First-principles data

At the r²SCAN level, Ta migration by the vacancy mechanism in V2N in P-31m (on V's site, paired with a vacancy of V, rich limits set by the pure elements or spontaneous vacancies, ignoring other compounds) (remark: this method missed its lab check; diffusion in real samples may be far faster) shows an activation energy of diffusion with equilibrium vacancies, V-rich of 5.33 eV and an activation energy of diffusion with equilibrium vacancies, N-rich of 3.68 eV. According to HSE06, Si on Al's site next to Zr on Al's site in α-Al2O3 in R-3c (in its lowest form at each charge) (remark: not checked against measurements) has a ΔE^f (q = 0, hydrostatic, ΔV/V0 = -1.5%) of 410 meV, a ΔE^f (q = 0, hydrostatic, ΔV/V0 = +1.5%) of -400 meV, a strain-induced shift in formation energy under -2% in-plane biaxial strain on (001), charge state q = 0 of 986 meV, a strain-induced shift in formation energy under +2% in-plane biaxial strain on (001), charge state q = 0 of -946 meV, a ΔE_form (-1% strain, uniaxial stress ∥ [100], q = 0, most stable orientation) of 169 meV and a ΔE_form (+1% strain, uniaxial stress ∥ [100], q = 0, most stable orientation) of -170 meV. At the transition-state theory on HSE06-D3(BJ)//r²SCAN+rVV10 level, the etch step (*Ge)SiHCl2 + HF(g) → *GeH + SiHCl2F(g) (HF breaking the last Si-Ge back bond) on Ge(111) with a monolayer of H (one on each outermost Ge atom) (1.25 nm² slab model) (remark: r2SCAN+rVV10 missed its lab check on barriers) shows a log10 of the forward rate per vacant site (s⁻¹) from the gas at a reactant partial pressure of 1 Torr and 25 °C of -20.7, a log10 of the forward rate per vacant site (s⁻¹) from the gas at a reactant partial pressure of 1 Torr and 250 °C of -10.6, a log10 of the forward rate per vacant site (s⁻¹) from the gas at a reactant partial pressure of 1 Torr and 600 °C of -5.2, a log10 of the elementary-step rate constant in s⁻¹ from the adsorbed state at T = 25 °C of -14.4 and a log10 of the elementary-step rate constant in s⁻¹ from the adsorbed state at T = 250 °C of -3.3. According to rev-vdW-DF2, the band of the symmetric N-H stretch of NH2 bonded to Si (2 modes per cell) at the reacting site after the step N-H* + HfCl4 → N-HfCl3* + HCl on (101) surface of α-cristobalite SiO2 with 4.9 NH2 groups per nm² (A_cell = 1.6 nm²) (remark: such values missed their lab check in r2SCAN+rVV10; one of several forms of this termination; the product may have lower forms) has an intensity-weighted band center in the harmonic approximation of 3374 cm⁻¹. According to ωB97M-V/SMD//B3LYP-D4, the first transition state in the aqueous cleavage of the Si-H bond of Si(SiH3)2(OH)-H (a cluster model of silicon) by OH⁻ with N(CH3)4⁺ (3 further explicit waters, etchant at 1 mol/L, its parts already together, associative path; at this point: Si-O forms and H transfer) has a Wiberg bond index of the Si–H bond to the leaving group of 0.92, a central Si atomic charge (IAO) of 0.68 e, a net atomic charge of the leaving H from IAO population analysis of -0.15 e and a bond order (Wiberg) of the nascent Si–O bond of 0.12. According to LDA, zinc blende AlN with Ga on 12.5% of the cation sites and Lu on 12.5% of the cation sites (stress-free, one quasi-random Al36Ga6Lu6N48 cell) (remark: not checked against measurements) has a cell length a of 4.442 angstrom. At the HSE06 level, V_O near the interfaces of a HfO2/SiO2 bilayer on Si(110) (in a-SiO2, 1.2 Å from the Si(110)/SiO2 interface (top Si face, interface 1), site bonded to 2 Si) (remark: one site in one model; one charge is only metastable; the defect moves or rebonds away from this site; not converged with the cell's size; this method missed its lab check) shows a (+1/0) charge transition level above the Si VBM of -1.06 eV, a distance of the (+1/0) trap level below EC of Si of 2.18 eV, an E(+1/0) − EV, with EV of amorphous SiO2 of 2.52 eV, an Ec − E(+1/0), amorphous SiO2 of 4.95 eV, an E(+1/0) − EV, with EV of amorphous HfO2 of 1.79 eV and an Ec − E(+1/0), amorphous HfO2 of 3.76 eV. At the transition-state theory with Eckart tunneling on PBE0-D3(BJ)//ωB97X-D3(BJ) level, the gas-phase ligand exchange CrO2Cl2 + SiH(CH3)3 → CrH(O)2Cl + SiCl(CH3)3 (remark: not checked against measurements) shows a log₁₀ of the second-order rate constant (cm³ molecule⁻¹ s⁻¹) in the infinite-pressure limit at 100 °C of -24.1, a log₁₀ of the second-order rate constant (cm³ molecule⁻¹ s⁻¹) in the infinite-pressure limit at 200 °C of -22.2, a log₁₀ of the second-order rate constant (cm³ molecule⁻¹ s⁻¹) in the infinite-pressure limit at 300 °C of -20.9 and a log₁₀ of the second-order rate constant (cm³ molecule⁻¹ s⁻¹) in the infinite-pressure limit at 400 °C of -20.0.